Calculated properties

- K3Ba5Cu10Te16 (space group No. 99): r²SCAN formation enthalpy -0.8 eV/atom
- CaTe3 (space group No. 123): r2SCAN+rVV10 magnetic moment per atom 0.0 Bohr magnetons per atom